First-principles data

Crystal	System	Functional	Remark	Core-level C 1s binding-energy shift (relative to C bonded to 4 C in gaseous Hthd, 1.51, 1.53, 1.54 and 1.54 Å from its heavy neighbours, after adding the adsorbate-free surface's work function) [eV]
adsorbate-free Ru (0001) facet	C atom (bonded to 4 C; C-C 1.52 to 1.54 Å) of intact adsorbed 2,2,6,6-tetramethyl-3,5-heptanedione (enol), coverage 0.63 × 10¹⁴ cm⁻²	RPBE ΔSCF on r2SCAN+rVV10 geometries	not checked against measurements	-0.79